Calculated properties

| compound | space group | case | method | remark | result |
|---|---|---|---|---|---|
| rhombohedral ordered InP$_{0.5}$Sb$_{0.5}$ | R3m, #160 | - | PW91 | - | DOS within ~0.2 eV of E$_{F}$ 0.061 states/eV per atom |
| triclinic YLaSiGeO$_{7}$ | P1, #1 | - | PBEsol | doubtful | orientationally averaged effective hole mass (harmonic average) 2.195 m0 |
| KMgLaH6 | P3m1 | on the lattice of KMgYH6 | r2SCAN | - | mean nearest-neighbor separation 2.010 angstrom; mean distance d$_{avg}$ of the 6 nearest atoms from the La site 2.358 angstrom |
| trigonal Hg$_{2}$Zn$_{2}$Se$_{2}$TeS | P3m1, #156 | - | PET-MAD-S 1.6 (machine-learned potential) | - | ΔH$_{f}$ -0.48 eV per atom |
| trigonal PdNiGe | P3m1, #156 | (0001) plane strained biaxially by -1.6% | AM05 | - | calculated E$_{gap}$ 0.00 eV |
| orthorhombic CuInPI | I2$_{1}$2$_{1}$2$_{1}$, #24 | (100) plane strained biaxially by -1.5% | PBEsol | - | lattice parameter a 5.857 angstrom; length of lattice vector b 5.920 angstrom; length of lattice vector c 12.00 angstrom; theoretical density 5.366 g cm⁻³; mean nearest-neighbor separation 2.410 angstrom; shortest I–neighbor distance in the first coordination shell 2.697 angstrom |
| rhombohedral Zn$_{2}$SnSiO$_{6}$ | R3, #146 | shear strain of +1.12% between the [0001] and [1$\bar{1}$00] directions | PBE0@PBE | - | calculated E$_{g}$^dir 4.363 eV |
| BaZrO3 | P4mm | on the lattice of PbZrO3 | PBEsol | - | mean nearest-neighbor separation 2.237 angstrom; mean distance d$_{avg}$ of the 4 nearest atoms from the Ba site 2.903 angstrom |